Simulation summary

orthorhombic Bi₂TiZr₂Mg in Immm, +1% isotropic strain within the (001) plane by PBE → volume per atom 23.4 Å³ per atom